Simulation summary

m-hafnium oxide, Ir interstitial, M_tot = 0 μ_B at q = +1, M_tot = 1 μ_B at q = 0 by r2SCAN meta-GGA (remark: one charge is never the lowest (negative U); this method missed its lab check) => trap level Et − Ev (1+/0) 4.08 eV, trap depth Ec − Et (1+/0) 0.51 eV
c-boron nitride, P on the N site by r2SCAN with HSE06 band edges (remark: the host's gap may be too narrow) => trap level Et − Ev (1+/0) 0.72 eV, trap depth Ec − Et (1+/0) 5.07 eV
Ta3N5 in Cmcm, B on Ta's site, on the 8f site with 6 N neighbours at a mean 2.09 Å by r2SCAN with HSE06 band edges (remark: a charge may not be stable) => trap level Et − Ev (4+/2−) 1.16 eV, trap depth Ec − Et (4+/2−) 1.11 eV
beta-Si3N4 in P63/m, P on N's site, on the N site with 3 Si neighbours at a mean 1.73 Å, net spin 1 μB at charge +1 and 0 μB at charge 0, in a metastable form at charge 0 by HISS (remark: one charge is never the lowest (negative U); this method missed its lab check) => trap level Et − Ev (1+/0) 2.50 eV, trap depth Ec − Et (1+/0) 4.13 eV
monoclinic zirconia, Si-vacancy pair (Si_Zr–Vac_O), lowest-energy configuration for each charge state by r2SCAN meta-GGA (remark: its two charges lie on unlike sites or axes; not checked against measurements) => trap level Et − Ev (2+/0) 3.32 eV, rate of change with pressure of ET − EV for the (+2/0) level 16 meV/GPa, pressure coefficient of the energy separation from the (+2/0) level up to the CBM -15 meV/GPa
nickel interstitial embedded in the layer of an unsupported 2H-MoTe2 monolayer by r2SCAN+rVV10+SOC (remark: such values missed their lab check) => trap level Et − Ev (1+/0) -0.23 eV, trap depth Ec − Et (1+/0) 1.27 eV, charge-state transition energy E(+1/0) on the absolute vacuum scale -5.18 eV, trap level Et − Ev (0/1−) 1.11 eV, trap depth Ec − Et (0/1−) -0.08 eV, charge-state transition energy E(0/-1) on the absolute vacuum scale -3.83 eV
α-quartz SiO2 in P3221, interstitial Ir, net spin 1 μB at charge 0 and 0 μB at charge -1 by DD-r2SCAN => trap level Et − Ev (0/1−) 7.30 eV, trap depth Ec − Et (0/1−) 3.28 eV
4H-SiC in P63mc, Cd on Si's site, in its lowest form at each charge by DD-r2SCAN (remark: its two charges lie on unlike sites or axes; not checked against measurements) => trap level Et − Ev (1−/2−) 1.64 eV, rate of change with pressure of ET − EV for the (-1/-2) level 6 meV/GPa, pressure coefficient of the energy separation from the (-1/-2) level up to the CBM -3 meV/GPa
α-AlF3 in R-3c, interstitial Cu by HSE06 hybrid DFT (remark: a lower state may be missing; less sure for a partly filled d or f shell; the host's gap may be too narrow; this method missed its lab check) => trap level Et − Ev (2+/1+) 2.97 eV, trap depth Ec − Et (2+/1+) 7.57 eV
wurtzite BeO in P63mc, Ge on Be's site by HSE06 hybrid DFT (remark: the host's gap may be too narrow) => trap level Et − Ev (2+/0) 5.04 eV, trap depth Ec − Et (2+/0) 4.53 eV, trap level Et − Ev (0/1−) 7.35 eV, trap depth Ec − Et (0/1−) 2.21 eV, trap level Et − Ev (1−/2−) 7.66 eV, trap depth Ec − Et (1−/2−) 1.91 eV
2H-molybdenum diselenide, B interstitial by r2SCAN+rVV10 with HSE06 band edges (remark: a lower state may be missing; a charge may not be stable) => trap level Et − Ev (1+/0) 0.54 eV, trap depth Ec − Et (1+/0) 0.85 eV, trap level Et − Ev (0/1−) 0.78 eV, trap depth Ec − Et (0/1−) 0.62 eV
S-site B in free-standing 2H-MoS2 single layer by r2SCAN+rVV10+SOC (remark: such values missed their lab check) => trap level Et − Ev (1+/0) -0.25 eV, trap depth Ec − Et (1+/0) 1.98 eV, charge-state transition energy E(+1/0) on the absolute vacuum scale -6.37 eV, trap level Et − Ev (0/1−) 0.68 eV, trap depth Ec − Et (0/1−) 1.05 eV, charge-state transition energy E(0/-1) on the absolute vacuum scale -5.44 eV
silicon-I, Ag substitutional, M_tot = 2 μ_B at q = +1, M_tot = 1 μ_B at q = 0 by r2SCAN meta-GGA (remark: the spin is unsure; this method missed its lab check) => trap level Et − Ev (1+/0) 0.15 eV, trap depth Ec − Et (1+/0) 0.63 eV; vs observed: Si (Fd-3m): defect level above the valence band = 0.34 eV (for Ag, donor, Ag(D) centre), defect level below the conduction band = 0.79 eV (for Ag, donor)
corundum (alumina), N interstitial, lowest-energy configuration for each charge state by DD-r2SCAN (remark: not checked against measurements) => trap level Et − Ev (0/1−) 5.02 eV, rate of change with pressure of ET − EV for the (0/-1) level 1 meV/GPa, pressure coefficient of the energy separation from the (0/-1) level up to the CBM 49 meV/GPa
galena (lead sulfide), Ta interstitial by r2SCAN+rVV10 with HSE06 band edges + a hydrogenic model with r2SCAN's band mass (remark: a lower state may be missing; spin-orbit coupling matters here, and is left out; less sure for a partly filled d or f shell; this method missed its lab check) => trap level Et − Ev (4+/3+) 0.79 eV, trap depth Ec − Et (4+/3+) 0.02 eV, trap level Et − Ev (3+/2+) 0.80 eV, trap depth Ec − Et (3+/2+) 0.01 eV, trap level Et − Ev (2+/1+) 0.80 eV, trap depth Ec − Et (2+/1+) 0.00 eV
F on Se's site in free-standing monolayer 2H-WSe2 by HSE06 hybrid DFT (remark: a charge is only barely stable; such values missed their lab check) => trap level Et − Ev (0/1−) 1.98 eV, trap depth Ec − Et (0/1−) 0.10 eV, charge-state transition energy E(0/-1) on the absolute vacuum scale -3.49 eV
HfZrO4 (HZO) in P-1, As on the O site, ordered alloy, 2i site coordinated by 1 Hf, 2 Zr and 1 O, mean distance 2.20 Å by HSE06 hybrid DFT (remark: the host's gap may be too narrow; not checked against measurements) => trap level Et − Ev (3+/1+) 2.78 eV, trap depth Ec − Et (3+/1+) 2.67 eV, trap level Et − Ev (1+/1−) 3.55 eV, trap depth Ec − Et (1+/1−) 1.90 eV
nitrogen substituting for oxygen in amorphous indium gallium zinc oxide (In:Ga:Zn = 3:2:1), fourfold O site in the pristine host, with Ga at 1.97 Å and In at 2.12, 2.19 and 2.22 Å by HSE06 hybrid DFT (remark: a learned potential made the glass; not checked against measurements, and a related check on crystals missed; one site in one model) => trap level Et − Ev (1+/1−) 1.54 eV
N_O in amorphous In-Zn oxide (In:Zn = 2:1), fourfold O site in the pristine host, with Zn at 2.09 Å and In at 2.15, 2.17 and 2.21 Å by r2SCAN meta-GGA (remark: a learned potential made the glass; not checked against measurements, and a related check on crystals missed; one site in one model; in a larger cell the conduction band may take its electrons) => trap level Et − Ev (1+/1−) 0.64 eV
interstitial aluminum impurity in amorphous hydrogenated silicon-rich nitride (SiN:H, 13% H), average of the lowest-energy sites of the cells by HSE06 on r2SCAN geometries (remark: not checked against measurements; the glass is a bond-switching model; a charge between them is left out, as it didn't stay on the guest) => trap level Et − Ev (3+/1+) 0.09 eV
zinc-blende GeSi in F-43m, Pt on Ge's site by DD-RSH-CAM (remark: spin-orbit coupling matters here, and is left out; less sure for a partly filled d or f shell) => trap level Et − Ev (1+/0) 0.12 eV, trap depth Ec − Et (1+/0) 0.89 eV, trap level Et − Ev (0/1−) 0.66 eV, trap depth Ec − Et (0/1−) 0.35 eV
wurtzite aluminum nitride, Ge on the N site, M_tot = 1 μ_B at q = 0, M_tot = 0 μ_B at q = -1 by HISS (remark: this method missed its lab check) => trap level Et − Ev (0/1−) 3.41 eV, trap depth Ec − Et (0/1−) 3.20 eV
C-type dysprosium oxide, C on the Dy site, 24d site, 6-fold O coordination, mean distance 2.28 Å by DD-RSH-CAM (remark: the host's gap may be too wide; this method missed its lab check; 4f levels left out) => trap level Et − Ev (1+/1−) 4.81 eV, trap depth Ec − Et (1+/1−) 1.93 eV, trap level Et − Ev (1−/3−) 6.22 eV, trap depth Ec − Et (1−/3−) 0.51 eV
nitrogen substituting for oxygen in amorphous indium gallium zinc oxide (In:Ga:Zn = 2:1:1), local environment of the original O: Ga–O 1.86 and 1.88 Å, Zn–O 2.10 Å, In–O 2.14 Å by r2SCAN meta-GGA (remark: a learned potential made the glass; not checked against measurements, and a related check on crystals missed; one site in one model) => trap level Et − Ev (1+/1−) 0.41 eV
ferroelectric lithium tantalate in R3c, P on the O site by DD-RSH-CAM (remark: this method missed its lab check) => trap level Et − Ev (3+/1−) 4.85 eV, trap depth Ec − Et (3+/1−) 1.78 eV
interstitial oxygen in amorphous indium gallium zinc oxide (In:Ga:Zn = 4:2:3), site where the 0 charge state forms a peroxide anion, each O coordinated to two In, at 2.11 and 2.29 Å for one O and 2.17 and 2.21 Å for the other by HSE06 hybrid DFT (remark: a learned potential made the glass; not checked against measurements, and a related check on crystals missed; one site in one model) => trap level Et − Ev (0/2−) 1.65 eV
zinc-blende GaP in F-43m, W on Ga's site, net spin 2 μB at charge +1 and 1 μB at charge 0 by HSE06 hybrid DFT => trap level Et − Ev (1+/0) 1.06 eV, trap depth Ec − Et (1+/0) 1.20 eV
ZnInGaO4 (indium gallium zinc oxide) in R3m, Bi on the Zn site by r2SCAN with HSE06 band edges + a hydrogenic model with r2SCAN's band mass (remark: spin-orbit coupling matters here, and is left out; the host's gap may be too narrow) => trap level Et − Ev (1+/0) 3.00 eV, trap depth Ec − Et (1+/0) 0.03 eV
vanadium on S's site in free-standing monolayer 2H-WS2 by dielectric-dependent range-separated hybrid r2SCAN (remark: such values missed their lab check) => trap level Et − Ev (1+/0) 0.82 eV, trap depth Ec − Et (1+/0) 2.11 eV, charge-state transition energy E(+1/0) on the absolute vacuum scale -5.61 eV, trap level Et − Ev (0/1−) 2.21 eV, trap depth Ec − Et (0/1−) 0.71 eV, charge-state transition energy E(0/-1) on the absolute vacuum scale -4.22 eV
diamond (carbon), lattice vacancy, M_tot = 3 μ_B at q = -1, M_tot = 2 μ_B at q = -2 by DD-r2SCAN => trap level Et − Ev (1−/2−) 4.99 eV, trap depth Ec − Et (1−/2−) 0.59 eV
cristobalite-like germanium diselenide in I-42d, As on the Ge site by HSE06 hybrid DFT (remark: a charge may not be stable; the host's gap may be too narrow; this method missed its lab check) => trap level Et − Ev (1+/0) 1.21 eV, trap depth Ec − Et (1+/0) 1.27 eV, trap level Et − Ev (0/1−) 1.26 eV, trap depth Ec − Et (0/1−) 1.22 eV
InAl7N8 in Cm, Sb on the In site, alloy with an ordered atomic arrangement by DD-RSH-CAM (remark: a charge may not be stable) => trap level Et − Ev (2+/1+) 3.80 eV, trap depth Ec − Et (2+/1+) 1.43 eV, trap level Et − Ev (1+/0) 3.81 eV, trap depth Ec − Et (1+/0) 1.41 eV, trap level Et − Ev (0/1−) 5.12 eV, trap depth Ec − Et (0/1−) 0.11 eV